Computed values

Pb4ZnSe2Te3 (I4mm) was studied in r2SCAN (remark: doubtful: the gap is so narrow that the bands may be inverted), where its conduction-band effective mass equals 0.18 m_0.
Within HSE06, a freestanding sheet of CdPb5O6 (on the lattice of CdSn5O6) (remark: doubtful) is found to have a conduction band minimum below the vacuum level of 2.3 eV.
hexagonal Au2InGa2 (P6_3/mmc, hexagonal) (+1% uniaxial strain along [0001]) was studied in rev-vdW-DF2, where its average volume per atom equals 21 Å3/atom.
tetragonal BaCdAsF (P4/nmm, tetragonal) was studied in SevenNet-0 (machine-learned potential), where its average volume per atom equals 24 Å3/atom.
orthorhombic Cd3HgS4 (Amm2, orthorhombic) was studied in v2-sregTM, where its median of the optical transition energies equals 5.197 eV.
Within r2SCAN, TiAl3N4 (Pm-3m) (on the lattice of Al3InN4) is found to have a reflectance at 589 nm of 9.471 %, a refractive index at 589 nm of 1.833, an imaginary part of the refractive index at 589 nm of 0.270, a refractive index at 193 nm of 2.467 and an imaginary part of the refractive index at 193 nm of 1.062.
Sc4PtCo2Ga (R-3m) was studied in PBEsol, where its compression modulus equals 119 GPa.
cubic Ba2CdSeO6 (Fm-3m, cubic) was studied in r2SCAN, where its Poisson's ratio (Voigt–Reuss–Hill average) equals 0.279, its longitudinal wave speed cL in a polycrystal equals 5.690 km/s, its polycrystalline transverse sound velocity equals 3.152 km/s and its ΘD (elastic) equals 436.8 K.
tetragonal Sr2Pt4Ga3Al (P-4m2, tetragonal) (+2% uniaxial strain along [001]) was studied in MGGAC, where its electronic density of states near the Fermi level (within about 0.2 eV) equals 0.449 states/eV per atom.
Within PBEsol+D3, orthorhombic silicon disulfide (Ibam, orthorhombic) (-1.5% biaxial strain in the (010) plane) (remark: doubtful: it relaxed to a cell whose proportions differ from the given one's by over 8%) is found to have a computed Eg^dir of 2.795 eV.
Within PBEsol, cubic tin disulfide (Fd-3m, cubic) is found to have a direction-averaged hole mass mh (harmonic mean) of 0.798 m_0.
orthorhombic PbAg2SnS4 (I222, orthorhombic) (started as I222 (form 1)) was studied in vdW-DF-C09, where its computed Eg^dir equals 0.617 eV.
Within rVV10, monoclinic W2N3I3 (Pm, monoclinic) (remark: doubtful) is found to have an electronic density of states near the Fermi level (within about 0.2 eV) of 0.376 states/eV per atom.
monoclinic V5Al (C2/m, monoclinic) was studied in HSE06, where its computed energy gap equals 0.0 eV.
Within HSE06, rhombohedral Hf3TiO8 (R-3m, rhombohedral) (at 16 GPa) is found to have a length of lattice vector a of 3.465 Å, a cell parameter along the c axis of 33.57 Å, a crystal density of 10.15 g/cm3, a mean NN distance of 2.084 Å, a shortest O–neighbor distance in the first coordination shell of 1.989 Å and a distance from oxygen to the furthest atom in its first coordination sphere of 2.437 Å.
Within PBEsol, TaCoRh6 (P4/mmm) is found to have a magnetization M of 0.4 μB per atom.